Simulation summary

the product complex of the gas-phase silylation Sc(N(CH3)2)3 + SiH4 → Sc(N(CH3)2)2(SiH3) + HN(CH3)2, singlet; ωB97X-D3(BJ); entropy at 298 K and 1 bar relative to the separated reactants: -120.6 J/(mol K); total Hirshfeld charge on the first reactant's atoms: 0.20 e
product adduct in the gas-phase ligand-exchange reaction of InH(CH3)2 with AlH3 to give InH2(CH3) and AlH2(CH3), singlet spin state; ωB97X-D3(BJ); entropy at 298 K and 1 bar relative to the separated reactants: -148.6 J/(mol K); In-Al distance (additional bond between the two reactants): 2.75 Å; In-Al Mayer bond order (additional bond between the two reactants): 0.29; In-H distance (additional bond between the two reactants): 1.94 Å; In-H Mayer bond order (additional bond between the two reactants): 0.38; H-Al distance (additional bond between the two reactants): 1.74 Å
reaction intermediate of Ta(CH3)Cl4 + Al(CH3)3 → Ta(CH3)2Cl3 + Al(CH3)2Cl (ligand exchange, gas phase), S = 0, new bonds formed and old bonds not yet broken; ωB97X-D3(BJ); entropy at 298 K and 1 bar relative to the separated reactants: -196.5 J/(mol K); Ta-H distance (additional bond between the two reactants): 2.25 Å; Ta-H Mayer bond order (additional bond between the two reactants): 0.14; total Hirshfeld charge on the first reactant's atoms: 0.01 e
entrance-channel complex of the gas-phase MoBr4 + H2O → MoH(OH)Br4 oxidative addition, total spin 1; ωB97X-D3(BJ); entropy at 298 K and 1 bar relative to the separated reactants: -125.5 J/(mol K); total Hirshfeld charge on the first reactant's atoms: -0.16 e; net spin population on the first reactant's atoms: 1.97
reactant complex of the gas-phase abstraction Co(tmeda)Cl2 + OH → Co(CH3N(CH2)CH2CH2N(CH3)CH3)Cl2 + H2O, triplet; tmeda: tetramethylethylenediamine; ωB97X-D3(BJ) (remark: spin-contaminated); entropy at 298 K and 1 bar relative to the separated reactants: -177.5 J/(mol K); Co-O distance (additional bond between the two reactants): 1.77 Å; Co-O Mayer bond order (additional bond between the two reactants): 1.09; total Hirshfeld charge on the first reactant's atoms: 0.20 e; net spin population on the first reactant's atoms: 1.89
reactant complex of the gas-phase ligand exchange Ti(CH3)2CpCl + Al(CH3)3 → Ti(CH3)3Cp + Al(CH3)2Cl, singlet spin state; ωB97X-D3(BJ); entropy at 298 K and 1 bar relative to the separated reactants: -167.8 J/(mol K); total Hirshfeld charge on the first reactant's atoms: 0.26 e
product complex of the gas-phase ligand exchange Hf(N(CH3)2)4 + Al(CH3)2Cl → Hf(N(CH3)2)3Cl + Al(N(CH3)2)(CH3)2, singlet spin state; ωB97X-D3(BJ); entropy at 298 K and 1 bar relative to the separated reactants: -247.1 J/(mol K); N-Al distance (additional bond between the two reactants): 1.94 Å; N-Al Mayer bond order (additional bond between the two reactants): 0.55; total Hirshfeld charge on the first reactant's atoms: 0.29 e
the product complex of the gas-phase ligand exchange Co(tmeda)Cl2 + AlI3 → Co(tmeda)ClI + AlClI2, quartet; tmeda: tetramethylethylenediamine; ωB97X-D3(BJ); entropy at 298 K and 1 bar relative to the separated reactants: -193.1 J/(mol K); Cl-Al distance (additional bond between the two reactants): 2.19 Å; Cl-Al Mayer bond order (additional bond between the two reactants): 0.85; total Hirshfeld charge on the first reactant's atoms: 0.41 e; net spin population on the first reactant's atoms: 2.87
the reactant complex of the gas-phase abstraction Rh(EtCp)(cod) + H → Rh(cyclo[C(CH2CH2)CHCHCHCH])(cod) + H2, doublet; cod: 1,5-cyclooctadiene; ωB97X-D3(BJ); entropy at 298 K and 1 bar relative to the separated reactants: -83.4 J/(mol K); Rh-H distance (additional bond between the two reactants): 1.56 Å; Rh-H Mayer bond order (additional bond between the two reactants): 0.84; total Hirshfeld charge on the first reactant's atoms: 0.09 e; net spin population on the first reactant's atoms: 1.00
prereactive complex in the gas-phase abstraction reaction of O atoms with Ga(C2H5)3 forming Ga(CH3CH)(C2H5)2 and OH, total spin 1; ωB97X-D3(BJ); entropy at 298 K and 1 bar relative to the separated reactants: -98.9 J/(mol K); Ga-O distance (additional bond between the two reactants): 1.83 Å; Ga-O Mayer bond order (additional bond between the two reactants): 1.01; total Hirshfeld charge on the first reactant's atoms: 0.32 e; net spin population on the first reactant's atoms: 1.04
product complex of the gas-phase reaction Al(CH3CH(CH3)O)(CH3)2 + SiCl(OSiH3)3 → Al(CH3CH(CH3)O)(CH3)Cl + Si(CH3)(OSiH3)3, singlet; second reactant: a molecular model of a chloride; surface modeled: silica; ωB97X-D3(BJ); entropy at 298 K and 1 bar relative to the separated reactants: -251.3 J/(mol K); Al-O distance (additional bond between the two reactants): 1.85 Å; Al-O Mayer bond order (additional bond between the two reactants): 0.64; O-Si distance (additional bond between the two reactants): 1.97 Å; O-Si Mayer bond order (additional bond between the two reactants): 0.52; total Hirshfeld charge on the first reactant's atoms: 0.22 e
reactant complex for gas-phase abstraction from ReF6 by CH3 to give ReF5 and CH3F, total spin 1; ωB97X-D3(BJ); entropy at 298 K and 1 bar relative to the separated reactants: -57.1 J/(mol K); total Hirshfeld charge on the first reactant's atoms: 0.00 e; net spin population on the first reactant's atoms: 1.03
product complex of the gas-phase ligand exchange Nb(N(CH3)2)5 + Al(CH3)3 → Nb(N(CH3)2)4(CH3) + Al(N(CH3)2)(CH3)2, singlet spin state; ωB97X-D3(BJ); entropy at 298 K and 1 bar relative to the separated reactants: -251.9 J/(mol K); N-Al distance (additional bond between the two reactants): 1.97 Å; N-Al Mayer bond order (additional bond between the two reactants): 0.60; total Hirshfeld charge on the first reactant's atoms: 0.26 e
product complex of the gas-phase silylation Co(Me-amd)2 + Si2H6 → Co(Me-amd)(SiH3) + SiH3N(C(CH3)(NCH3))(CH3), quartet; Me-amd: N,N'-dimethylacetamidinate; ωB97X-D3(BJ); entropy at 298 K and 1 bar relative to the separated reactants: -167.6 J/(mol K); total Hirshfeld charge on the first reactant's atoms: 0.15 e; net spin population on the first reactant's atoms: 2.87
reactant complex of the gas-phase abstraction Pt(CH3)2(cod) + Br → Pt(cyclo[CH2CH2CHCHCH2CHCHCH])(CH3)2 + HBr, doublet; cod: 1,5-cyclooctadiene; ωB97X-D3(BJ); entropy at 298 K and 1 bar relative to the separated reactants: -120.1 J/(mol K); Pt-Br distance (additional bond between the two reactants): 2.59 Å; Pt-Br Mayer bond order (additional bond between the two reactants): 0.73; total Hirshfeld charge on the first reactant's atoms: 0.29 e; net spin population on the first reactant's atoms: 0.67
reactant complex of the gas-phase protolysis Cu(dmap)2 + N2H4 → Cu(NH2NH)(dmap) + Hdmap, doublet; Hdmap: 1-dimethylamino-2-propanol, dmap: 1-dimethylamino-2-propoxide; ωB97X-D3(BJ); entropy at 298 K and 1 bar relative to the separated reactants: -161.4 J/(mol K); total Hirshfeld charge on the first reactant's atoms: -0.05 e; net spin population on the first reactant's atoms: 1.00